With scalar-relativistic r2SCAN, we obtain for the V + Rb system (two neutral atoms in free space) (lowest-energy state found, zero impact parameter, as a function of c.m. collision energy) (remark: not checked against measurements; r2SCAN's free V atom has a configuration that isn't the lowest in CCSD(T)) a distance of closest approach (at 1 eV) of 2.188 Å, a distance of closest approach (at 3 eV) of 1.930 Å, a distance of closest approach (at 10 eV) of 1.626 Å, a distance of closest approach (at 30 eV) of 1.351 Å, a distance of closest approach (at 100 eV) of 1.057 Å and a distance of closest approach (at 300 eV) of 0.810 Å.